Calculated properties

BaCu2V2O8 in I-42d, at 300 K | DFT (r2SCAN) | frequency below which heat is carried in 100 nm grains (50%) 48 cm-1 | frequency below which heat is carried in 100 nm grains (90%) 233 cm-1
Na4MgGe2Se6 in C2, at 300 K | DFT (r2SCAN) | frequency below which heat is carried in 100 nm grains (50%) 42 cm-1 | frequency below which heat is carried in 100 nm grains (90%) 90 cm-1
CrVO4-type VPO4 in Cmcm, at 600 K | r²SCAN+U | frequency below which heat is carried in 100 nm grains (50%) 131 cm-1 | frequency below which heat is carried in 100 nm grains (90%) 312 cm-1
MgCaSr2Se4 in P2/m, 300 K | r²SCAN+rVV10 | frequency below which heat is carried in 100 nm grains (50%) 71 cm-1 | frequency below which heat is carried in 100 nm grains (90%) 147 cm-1
Al5O3N3 in Pmm2, at 600 K | DFT (r2SCAN) | frequency below which heat is carried in 100 nm grains (50%) 201 cm-1 | frequency below which heat is carried in 100 nm grains (90%) 444 cm-1
VPdCaO5 in P-1, 600 K | DFT (r2SCAN) | frequency below which heat is carried in 100 nm grains (50%) 78 cm-1 | frequency below which heat is carried in 100 nm grains (90%) 564 cm-1
Li8GeO6 in P63cm, at 300 K | DFT (r2SCAN) | frequency below which heat is carried in 100 nm grains (50%) 98 cm-1 | frequency below which heat is carried in 100 nm grains (90%) 216 cm-1
Sc2Te3 in P21/m, at 300 K | r²SCAN+rVV10 | frequency below which heat is carried in 100 nm grains (50%) 47 cm-1 | frequency below which heat is carried in 100 nm grains (90%) 108 cm-1
GeOSe in P21/c, at 300 K | r²SCAN+rVV10 | frequency below which heat is carried in 100 nm grains (50%) 76 cm-1 | frequency below which heat is carried in 100 nm grains (90%) 227 cm-1
FeCaO2Cl in C2/m, 600 K | r²SCAN+U | frequency below which heat is carried in 100 nm grains (50%) 83 cm-1 | frequency below which heat is carried in 100 nm grains (90%) 299 cm-1
KCaBe2(BO3)2F in P-31c, at 600 K | DFT (r2SCAN) | frequency below which heat is carried in 100 nm grains (50%) 120 cm-1 | frequency below which heat is carried in 100 nm grains (90%) 657 cm-1
MnSc2HfS6 in R3, at 300 K | DFT (r2SCAN) | frequency below which heat is carried in 100 nm grains (50%) 56 cm-1 | frequency below which heat is carried in 100 nm grains (90%) 206 cm-1
BeAg2GeSe4 in I-4, 300 K | DFT (r2SCAN) | frequency below which heat is carried in 100 nm grains (50%) 37 cm-1 | frequency below which heat is carried in 100 nm grains (90%) 103 cm-1
Na6S2O8ClF in Fm-3m, 300 K | DFT (r2SCAN) | frequency below which heat is carried in 100 nm grains (50%) 76 cm-1 | frequency below which heat is carried in 100 nm grains (90%) 170 cm-1
ZnMg3S4 in P-43m, 600 K | DFT (r2SCAN) | frequency below which heat is carried in 100 nm grains (50%) 85 cm-1 | frequency below which heat is carried in 100 nm grains (90%) 186 cm-1
WLa6O12 in R-3, 600 K | DFT (r2SCAN) | frequency below which heat is carried in 100 nm grains (50%) 55 cm-1 | frequency below which heat is carried in 100 nm grains (90%) 166 cm-1
RhGaSr3O6 in R-3c, 300 K | DFT (r2SCAN) | frequency below which heat is carried in 100 nm grains (50%) 77 cm-1 | frequency below which heat is carried in 100 nm grains (90%) 244 cm-1
α-GaLi5O4, 300 K | DFT (r2SCAN) | frequency below which heat is carried in 100 nm grains (50%) 83 cm-1 | frequency below which heat is carried in 100 nm grains (90%) 142 cm-1
SnFeLaSrO6 in Pc, 300 K | r²SCAN+U | frequency below which heat is carried in 100 nm grains (50%) 65 cm-1 | frequency below which heat is carried in 100 nm grains (90%) 253 cm-1
Ca5SeS4 in C2/m, 600 K | DFT (r2SCAN) | frequency below which heat is carried in 100 nm grains (50%) 101 cm-1 | frequency below which heat is carried in 100 nm grains (90%) 207 cm-1
Li3AlB2O6 in P-1, 300 K | DFT (r2SCAN) | frequency below which heat is carried in 100 nm grains (50%) 93 cm-1 | frequency below which heat is carried in 100 nm grains (90%) 290 cm-1
GeP in R3m, 600 K | r²SCAN+rVV10 | frequency below which heat is carried in 100 nm grains (50%) 98 cm-1 | frequency below which heat is carried in 100 nm grains (90%) 153 cm-1
W2LuLiO8 in P2/c, 600 K | DFT (r2SCAN) | frequency below which heat is carried in 100 nm grains (50%) 67 cm-1 | frequency below which heat is carried in 100 nm grains (90%) 651 cm-1
CaV2O9P2 in Pnma, 300 K | r²SCAN+U | frequency below which heat is carried in 100 nm grains (50%) 89 cm-1 | frequency below which heat is carried in 100 nm grains (90%) 332 cm-1